MACE-MPA-0 (machine-learned potential) gives tetragonal Ga3FeSc4 [#123] a formation energy from the elements of -0.51 eV per atom.
HSE gives Ni7Al3 [C2/m] (remark: doubtful: it includes the strain energy of another functional's geometry) a formation energy from the elements of -0.46 eV per atom.
r²SCAN predicts that cubic PbNiTh [#216] has a formation energy from the elements of -0.58 eV per atom.
WC gives monoclinic Cd2Pb4Te3Se3 [#5] (remark: doubtful: it includes the strain energy of another functional's geometry) a formation energy from the elements of -0.39 eV per atom.
HSE gives orthorhombic TiSiC2 [#26] a formation energy from the elements of -0.22 eV per atom.
MACE-MPA-0 (machine-learned potential) gives orthorhombic V2NbTaLi4S8 [#44] a formation energy from the elements of -1.18 eV per atom.
r²SCAN gives MoMn2Al [P4/mmm] (remark: doubtful) a formation energy from the elements of -0.10 eV per atom.
WC predicts that tetragonal Al2Se2Te [#109] (remark: doubtful: it includes the strain energy of another functional's geometry) has a formation energy from the elements of -0.70 eV per atom.
r²SCAN predicts that orthorhombic Cu2Ir8Sr3BaSb6 [#42] has a formation energy from the elements of -0.49 eV per atom.
MACE-MPA-0+D3(BJ) (machine-learned potential) gives monoclinic ordered GaP0.5Sb0.5 [#8] a formation energy from the elements of -0.23 eV per atom.
rev-vdW-DF2 predicts that tetragonal Al4ZnIr5 [#123] (remark: doubtful: it includes the strain energy of another functional's geometry) has a formation energy from the elements of -0.76 eV per atom.
GGA-PBEsol gives rhombohedral Hg3CdSrBa [#160] a formation energy from the elements of -0.42 eV per atom.
GGA-PBEsol gives rhombohedral ScKSe2 [#166] a formation energy from the elements of -1.64 eV per atom.
GGA-PBEsol predicts that orthorhombic Co6Ir6Mo3Nb [#44] has a formation energy from the elements of -0.26 eV per atom.
PET-MAD-S 1.6 (machine-learned potential) gives triclinic Sn3Zn3TaZr2Mg3 [#2] a formation energy from the elements of -0.19 eV per atom.
r2SCAN+rVV10 predicts that a sheet of HfSnS4 [C2/c] (1 layer) (remark: doubtful: it includes the strain energy of another functional's geometry) has a formation energy from the elements of -1.12 eV per atom.